First-principles data

Calculations on the reaction Mo(PhEt)2 → Mo(PhEt)* + PhEt (Mo(PhEt)2 = bis(ethylbenzene)molybdenum) on amorphous HfO2 with 6.7 OH/nm² (1.19 nm² supercell) with HSE06-D3(BJ)//r2SCAN+rVV10 (remark: not checked against measurements; one patch of a glass that a learned potential made) yield a reaction energy to the adsorbed products, relative to the separated reactants of -0.42 eV, an energy of the separated products relative to the separated reactants of 0.49 eV and a by-product desorption energy of 0.91 eV. Calculations on the reaction C4H11O3Si* + H2 → Si(nBu)(OH)3 + H* at a full inhibitor layer of butyltrihydroxysilane (bound by Si(nBu)(OH)3 → SiC4H11O3* + ½ H2; 5.4 per nm²) on clean Cu(111) (1.48 nm² supercell) with r2SCAN+rVV10 (remark: this method missed its lab check on layers' densities and losses; the reference surface relaxed to a lower form) yield a reaction energy to the adsorbed products, relative to the separated reactants of 0.44 eV and a net reaction energy with reactants and products at infinite separation and the surface annealed of 1.52 eV. With optB88-vdW//r2SCAN+rVV10, we obtain for the reaction [C4H9S]* + AlH3(NMe3) → H* + [C4H9S]AlH2(NMe3) (AlH3(NMe3) = trihydrido(trimethylamine)aluminium) at a full inhibitor layer of butanethiol (bound by BuSH → C4H9S* + ½ H2; 5.6 per nm²) on clean TiN(100) (1.78 nm² supercell) (remark: not checked against measurements; other bonds change too; the reference layer relaxed to a lower form) a reaction energy to the adsorbed products, relative to the separated reactants of 0.91 eV and an energy of the separated products relative to the separated reactants of 1.01 eV. With ωB97M-V//r2SCAN+rVV10, we obtain for the reaction O-[C3H9Si]* + Ni(dmap)2 → O-Ni(dmap)* + [C3H9Si]dmap (Ni(dmap)2 = bis(1-dimethylamino-2-propoxo)nickel) at a full inhibitor layer of (dimethylamino)trimethylsilane (bound by SiMe3(NMe2) + H* → SiC3H9* + C2H7N; 0.7 per nm²) on model SiOCH: methylated a-SiO2, 2.8 Si-CH3 nm⁻², 1.4 OH nm⁻² (1.45 nm² supercell) (remark: not checked against measurements; one patch of a glass that a learned potential made; the slab may have a lower form) a reaction energy to the adsorbed products, relative to the separated reactants of -0.18 eV. With optB88-vdW//r2SCAN+rVV10, we obtain for the reaction MoF6 → MoF5* + F* at a full inhibitor layer of aniline (bound by aniline → C6H6N* + ½ H2; 2.7 per nm²) on clean W(110) (1.48 nm² supercell) (remark: not checked against measurements) a reaction energy to the adsorbed products, relative to the separated reactants of -2.20 eV. Calculations on the reaction C8H18O3P* + H2O → OctPO3H2 + OH* at a full inhibitor layer of octylphosphonic acid (bound by OctPO3H2 → PC8H18O3* + ½ H2; 5.7 per nm²) on clean Ru(0001) (1.57 nm² supercell) with rev-vdW-DF2//r2SCAN+rVV10 (remark: r2SCAN+rVV10 missed its lab check on layers' densities and losses; other bonds change too) yield an energy of the separated products relative to the separated reactants of 1.76 eV.